Simulation summary

Q: What does DD-PBE0 on HSE06 geometries give for a Ga–Al defect pair (GaHf–AlHf) in HfO4Zr (Pc) (polar orthorhombic phase, Hf and Zr in alternate (001) planes, charge -1, spin 1/2, about C1 symmetry, nucleus: Zr with 7 O at 2.02 to 2.31 Å, 2.22 Å from the atom with the most spin) (remark: this charge is never the stable one; the isotropic part lacks core polarization)?
A: The axial hyperfine parameter b of ⁹¹Zr (defined by A∥ = a + 2b) is -0.52 MHz.

Task: estimate the HSE06 result for Zr-site Mo (MoZr) in monoclinic O2Zr (P21/c) (charge +1, spin 1/2, about C1 symmetry, nucleus: Zr with 7 O at 2.03 to 2.28 Å, 3.32 Å from the atom with the most spin) (remark: hardly checked against measurements for such a metal; the isotropic part lacks core polarization).
Answer: axial hyperfine parameter b of ⁹¹Zr (defined by A∥ = a + 2b) -0.61 MHz

Q: What does DD-PBE0 on HSE06 geometries give for a vacancy–N defect pair (VO–NO) in O4SiZr (I41/amd) (charge 0, spin 1/2, about Cs symmetry, nucleus: Zr with 7 O at 2.06 to 2.24 Å, 3.76 Å from the atom with the most spin) (remark: this charge is never the stable one; the isotropic part lacks core polarization)?
A: The axial hyperfine parameter b of ⁹¹Zr (defined by A∥ = a + 2b) is -6.52 MHz.